First-principles data

[HSE06 hybrid DFT] Zn₂InPN₄ (Pmn2₁, no. 31), (110) surface plane, top layer In, then N, from the bulk band edges: ionization energy = 5.33 eV
[HSE06 hybrid DFT] ZnSiSb2 (I-42d), (110) surface, ending in ZnSiSb2 over ZnSiSb2, from the bulk band edges: ionization energy = 4.85 eV
[r2SCAN meta-GGA] Mg₂Ti₃O₈ (C2/m, no. 12), (311̄) surface plane, top layer O, then O and TiO, from the bulk band edges: ionization energy = 7.27 eV
[HSE06 hybrid DFT] MgB₂S₄O₁₆ (C2/c, no. 15), (201̄) surface plane, top layer 2 O, then O, from the bulk band edges: ionization energy = 10.99 eV